DFT results

With HSE06 ΔSCF on r2SCAN+rVV10 geometries, we obtain for an O atom (bonded to 2 Si of the surface; O-surface Si 1.65 to 1.67 Å) of reacted RuO4 (split into ORu (on Si) and 3 × O (on Si)) on Si(100)-2×1 surface saturated with H–Si–Si–NH2 dimers, all oriented the same way within a row (surface coverage 0.85 nm⁻²) (remark: its lab check passed, but had no case like this; other products may be lower) a core-level O 1s binding energy (from the vacuum level of the adsorbate-free surface, calibrated to one measured line) of 535.35 eV.
Calculations on the reaction PCl3(g) → PCl2* + Cl* (dissociative adsorption) at the two atoms of one dimer (bare Ge and bare Ge) on 2×1-reconstructed Ge(001), otherwise H-terminated (cell cross-section 2.56 nm² parallel to the surface) with rev-vdW-DF2//r2SCAN+rVV10 (remark: not checked against measurements) yield an adsorption energy before reaction (negative if bound) of -0.70 eV and a reaction energy (from the separated reactants to the product) of -1.95 eV.
Calculations on Sn migration by the interstitial mechanism in IrSi in Pnma (axes b < a < c) with r2SCAN meta-GGA (remark: not checked against measurements) yield a migration barrier (along [010]) of 2.44 eV, a migration barrier (in all three dimensions) of 2.68 eV and a solution energy at the highest saddle (against bulk Sn) of 5.18 eV.
Calculations on the reaction Ru(Me-amd)2(CO)2* → Ru(Me-amd)(CO)2* + Me-amd* on Ru/Si-terminated CsCl-type RuSi(110) (Me-amd: N,N'-dimethylacetamidinate) with harmonic transition-state theory on RPBE//rev-vdW-DF2 (remark: the path may rise further; only an estimate, as no saddle converged; the reactant is unbound in this method, so this means little) yield a log10 of the forward rate constant in s⁻¹ (200 °C) of 4.7, a log10 of the forward rate constant in s⁻¹ (300 °C) of 6.0 and a log10 of the forward rate constant in s⁻¹ (400 °C) of 6.9.